DFT results

* low-cristobalite SiO2(101) carrying 4.9 single (Q³) SiOH groups per 100 Å², reaction O-BF2* + H2O → O-BF(OH)* + HF (co-reactant's ligand exchange; following O-H* + BF3 → O-BF2* + HF; the grafted B is bonded to one O of the surface), lateral cell size 1.63 nm²: transition-state theory on HSE06-D3(BJ)//r2SCAN+rVV10 (remark: r2SCAN+rVV10 missed its lab check on barriers; the products lie above the transition state) log10 surface reaction rate constant (s⁻¹, from the adsorbed state, 300 °C) 6.1, log10 surface reaction rate constant (s⁻¹, from the adsorbed state, 400 °C) 7.1
* β-Si3N4(10-10) with NH2 and NH coverages of 4.5 and 4.5 nm⁻², etch step (*N)3Si(OH) + H2O(g) + H2O(g) → (*N)2Si(OH)2 + *NH + H2O(g) (H2O breaking the Si-N back bond, with a second H2O as the proton's relay), 1.32 nm² slab model: transition-state theory on rev-vdW-DF2//r2SCAN+rVV10 (remark: r2SCAN+rVV10 missed its lab check on barriers) log10 of the elementary-step rate constant in s⁻¹ from the adsorbed state at T = 25 °C -30.2, log10 of the elementary-step rate constant in s⁻¹ from the adsorbed state at T = 250 °C -12.4, log10 of the elementary-step rate constant in s⁻¹ from the adsorbed state at T = 600 °C -2.9
* hydroxylated α-Al2O3(0001), with 15.3 bridging OH per nm², reaction O-H* + (O)2AlEt* → (O)3Al* + C2H6 (later ligand exchange; following O-H* + AlEt3 → O-AlEt2* + C2H6 and then O-H* + O-AlEt2* → (O)2AlEt* + C2H6; the grafted Al is bonded to two O and one OH of the surface), 1.37 nm² cell: transition-state theory on RPBE//r2SCAN+rVV10 (remark: r2SCAN+rVV10 missed its lab check on barriers) log10 of the rate constant in s⁻¹ at 100 °C -0.8, log10 of the rate constant in s⁻¹ at 200 °C 2.1, log10 of the rate constant in s⁻¹ at 300 °C 3.9, log10 of the rate constant in s⁻¹ at 400 °C 5.3
* H-terminated Si0.5Ge0.5(100)-(2×1) with one H per dimer atom, etch step (*Ge)(*Si)(*SiH)Ge(OH) + H2O(g) + H2O(g) → (*Ge)(*SiH)Ge(OH)2 + *SiH + H2O(g) (H2O breaking the Ge-Si back bond, with a second H2O as the proton's relay), reacting Ge with initial Ge–O 1.81 Å, Ge–Si 2.40 and 2.48 Å and Ge–Ge 2.45 Å, 2.40 Å bond cleaved, 1.22 nm² supercell: transition-state theory on rev-vdW-DF2//r2SCAN+rVV10 (remark: r2SCAN+rVV10 missed its lab check on barriers; one random arrangement of the alloy) log10 of the elementary-step rate constant in s⁻¹ from the adsorbed state at T = 25 °C -17.7, log10 of the elementary-step rate constant in s⁻¹ from the adsorbed state at T = 250 °C -5.3, log10 of the elementary-step rate constant in s⁻¹ from the adsorbed state at T = 600 °C 1.3
* Ge(111) surface with each topmost Ge atom bonded to one H atom, etch step (*Ge)SiCl3 + HF(g) + H2O(g) → *GeH + H2O(g) + SiCl3F(g) (HF breaking the last Si-Ge back bond, with H2O as the proton's relay), 1.25 nm² slab model: transition-state theory on r2SCAN+rVV10 (remark: this method missed its lab check on barriers) log10 of the elementary-step rate constant in s⁻¹ from the adsorbed state at T = 25 °C -15.4, log10 of the elementary-step rate constant in s⁻¹ from the adsorbed state at T = 250 °C -4.5, log10 of the elementary-step rate constant in s⁻¹ from the adsorbed state at T = 600 °C 1.2